| crystal | system | theory | remark | defect effective U parameter centered on charge state +1 [eV] | defect effective U parameter centered on charge state 0 [eV] |
|---|---|---|---|---|---|
| interstitial C near the nitrided SiO2/4H-SiC(11-20) interface | 2.3 Å into the 4H-SiC from interface 2, bonded to 1 C + 1 N + 1 Si at charge +2, bonded to 4 Si at charge -1 | HISS | one site in one model; the defect moves or rebonds away from this site; its depth differs with its charge; the same calculation in HSE06 missed its lab check | 1.47 | 2.11 |